Computed values

GGA-PBEsol predicts that Si7C (P-43m) (+3.6% shear strain between [110] and [001]) has a DOS near E$_{F}$ (about ±0.2 eV) of 0.074 states/eV per atom, an E(ε) − E(0) of 5.932 meV atom⁻¹ and a shear stress component of 3.027 GPa. GGA-PBEsol gives Nb$_{2}$CO (P$\bar{6}$m2) a DOS near E$_{F}$ (about ±0.2 eV) of 0.128 states/eV per atom. GGA-PBE predicts that ordered Hf$_{0.75}$Zr$_{0.25}$N (Cmmm) (ε = +1.5% along [001], all other strain components zero) has a DOS near E$_{F}$ (about ±0.2 eV) of 0.328 states/eV per atom, an E(ε) − E(0) of 3.706 meV atom⁻¹ and a uniaxial stress (tension positive) of 6.604 GPa. AM05 predicts that ordered PtGe$_{0.5}$Si$_{0.5}$ (P2$_{1}$/m) has a DOS near E$_{F}$ (about ±0.2 eV) of 0.248 states/eV per atom.